Simulation summary

| compound | symmetry | system | functional | volume [Å³/atom] |
|---|---|---|---|---|
| LiAuTe | No. 70 | -3% strain applied along the [010] axis | DFT-PBE | 27 |
| CrMnSe2 | No. 123 | - | DFT-PBE | 19 |